DFT-HSE06 run on α-Al2O3 (R-3c, rhombohedral), Ca incorporated on the Al sublattice neighboring H in an interstitial position, in its lowest form at each charge (remark: the supercell may bias an open shell's anisotropy; not checked against measurements) finished: slope of defect formation energy vs. (001) biaxial tensile strain, charge state +1, Fermi level at VBM = -316 meV/%, rate of change of the formation energy with uniaxial-stress tensile strain along [100], q = +1, Fermi energy at the valence band edge, lowest value over orientations = -146 meV/%, formation energy change per unit tensile strain under [100] uniaxial stress, highest value over orientations, q = +1, E_F at the valence band maximum = -66 meV/%